First-principles data

Within r²SCAN, ZnTe (zinc telluride) (space group F$\bar{4}$3m, #216) (under [100] uniaxial tensile stress) (remark: past the first instability in r2SCAN) is found to have a shortest interatomic distance d(Zn–Te) at the highest stress for pairs that were neighbours before straining of 2.96 angstrom and a d$_{max}$(Zn–Te) at peak stress over pairs that are neighbors at zero strain of 2.96 angstrom.